First-principles data

- monoclinic KAuS3 in C2/c, (001) facet, 13.8 Å film: DFT-PBEsol VBM depth below vacuum 4.92 eV